SevenNet-l3i5 (machine-learned potential) gives orthorhombic NiAgCu12Ge2 in Imm2 a polycrystalline transverse sound velocity of 2.002 km/s and a Debye temperature (elastic) of 289.7 K.

DFT (r2SCAN) gives Ba3RaF8 in Pm-3m a polycrystalline transverse sound velocity of 2.140 km/s and a Debye temperature (elastic) of 261.5 K.

DFT-PBEsol predicts that cubic VCr3Pt12 in Im-3m has a polycrystalline transverse sound velocity of 2.583 km/s and a Debye temperature (elastic) of 353.0 K.

DFT (r2SCAN) gives SnPbSi8Ge8C2 in P1 a polycrystalline transverse sound velocity of 3.476 km/s and a Debye temperature (elastic) of 421.1 K.

DFT-PBEsol gives monoclinic CsKAcBiTe4 in P2/m a polycrystalline transverse sound velocity of 1.510 km/s and a Debye temperature (elastic) of 145.5 K.

DFT-PBEsol gives tetragonal Mn2Fe5Co in I4mm a polycrystalline transverse sound velocity of 3.549 km/s and a Debye temperature (elastic) of 534.4 K.

MACE-MPA-0 (machine-learned potential) predicts that MnRuBi3P in Pm (remark: not the ground state) has a polycrystalline transverse sound velocity of 1.548 km/s and a Debye temperature (elastic) of 181.2 K.

MACE-MPA-0 (machine-learned potential) gives orthorhombic ordered Rb2KAs0.75P0.25 in Imm2 a polycrystalline transverse sound velocity of 1.617 km/s and a Debye temperature (elastic) of 155.8 K.

PET-MAD-S 1.6 (machine-learned potential) gives Ti2IrRh5 in I4/mmm a polycrystalline transverse sound velocity of 3.289 km/s and a Debye temperature (elastic) of 450.9 K.

Stillinger-Weber (force field) gives orthorhombic ordered Zn0.75Cd0.25S0.25Se0.25Te0.5 in Amm2 a polycrystalline transverse sound velocity of 2.360 km/s and a Debye temperature (elastic) of 264.8 K.

SevenNet-0+D3(BJ) (machine-learned potential) gives monoclinic Sr2Ag2ZrSe4S in Cm a polycrystalline transverse sound velocity of 1.820 km/s and a Debye temperature (elastic) of 210.7 K.

DFT-PBEsol gives monoclinic Mg2ZrO4 in C2/m a polycrystalline transverse sound velocity of 3.966 km/s and a Debye temperature (elastic) of 563.5 K.